Sc2Ge2Se5 in Cm, (010) surface, 8.2 Å film; HISS; computed energy gap 2.32 eV
Pd4Ni2Ge2Si in No. 38, (0 1 0) surface plane, 21.7 Å film; LDA; computed energy gap 0.00 eV
Pt5In in No. 12; HSE06; computed energy gap 0.00 eV
Mg3ZnO4 in No. 129, (1 0 0) surface plane, 6.0 Å film; HISS; computed energy gap 3.53 eV
MgLaCuP2 in No. 156; GW (G0W0@r2SCAN); computed energy gap 0.88 eV
MgCN2 in Pnma; HISS; computed energy gap 6.46 eV
Hf4VN4 in No. 87, (1 0 0) surface plane, 13.8 Å film; r2SCAN; computed energy gap 0.00 eV
Mg6RhBi2 in No. 189, (10-10) surface plane, 14.0 Å film; HSE06; computed energy gap 0.00 eV
BaSrAgBi in No. 216, (1 1 0) surface plane, 8.6 Å film; HSEsol; computed energy gap 0.17 eV
Ni3P in Cmcm, (001) surface, 9.9 Å film; HISS; computed energy gap 0.00 eV [experiment: bulk Ni3P (I-4): band gap 0 eV (a metal, no gap)]
Mg2Zn3S4Se in Cm; r2SCAN+D3(BJ)-ATM+SOC; computed energy gap 2.67 eV
Co2Ni3Cu2 in Cm; PBEsol; computed energy gap 0.00 eV
Sr2SnI6 in No. 12; HLE17; computed energy gap 3.04 eV
Hg3CdSeSTe2 in No. 6; TM; computed energy gap 0.00 eV
CrIr2 in No. 63; HSE06; computed energy gap 0.00 eV
In3SbTe2 in Immm; HSE06; computed energy gap 0.00 eV